Computed values

1. bare Pt(111), Cl atom (in Cl3MoO; bonded to Mo, and to Pt of the surface; one of 2 alike) of the adsorbed product of the step MoOCl4 → MoOCl3* + Cl*, coverage 0.94 per nm²: r2SCAN+rVV10 (remark: the program warned about the relaxation's electronic state; the product may have lower forms) length of the Cl–Mo bond 2.44 Å, Cl–Pt bond length to the surface 2.41 Å, vertical distance above the highest heavy atom of the adsorbate-free surface 2.5 Å
2. Ge(100)-2×1 surface saturated with H–Ge–Ge–SH dimers, all oriented the same way within a row, Cl atom (in ClMoO2; bonded to Mo) of the adsorbed product of the step S-H* + MoO2Cl2 → S-MoO2Cl* + HCl, coverage 0.78 per nm²: r2SCAN+rVV10 (remark: the product may have lower forms) length of the Cl–Mo bond 2.28 Å, vertical distance above the highest heavy atom of the adsorbate-free surface -0.1 Å